Nb₃SeS₈ (No. 12) was studied in r2SCAN+D3(BJ) (remark: doubtful: the cell and its end members may not have kept one structure), where its energy of mixing ΔE_mix (reference states: SeS₂ and NbS₂, both in space group C2) equals 113.1 meV per atom.